DFT results

Crystal	Symmetry	Functional	V/N [A^3/atom]
ordered Cs$_{0.5}$Rb$_{0.5}$CdSb	C2/m, no. 12	PET-MAD-S 1.6 (machine-learned potential)	38.9
Al$_3$NiRh$_2$	P2/m, no. 10	r2SCAN+rVV10	12.7